RbTlK2Cd2O4 (P4mm), 1 + 1 superlattice | SevenNet-l3i5+D3(BJ) (machine-learned potential) | volume 22 Å³/atom